First-principles data

## bare Rh(111), Cl atom (bonded to 3 Rh of the surface) of reacted SiMe3Cl (split into C2H6Si (on Rh), CH3 (on Rh) and Cl (on Rh)), coverage 1.01 per nm²
r²SCAN+rVV10 results
remark: other products may be lower
length of the shortest bond from chlorine to surface rhodium: 2.43 Å
longest Cl–Rh(surf) bond length: 2.47 Å
vertical position with respect to the top non-H surface atom prior to adsorption: 1.9 Å